{"formula": "InNi₂SbTiZr", "sg": "Fdd2", "xc": "HSE06", "mean distance from Zr to its 4 nearest neighbours [Å]": 2.627}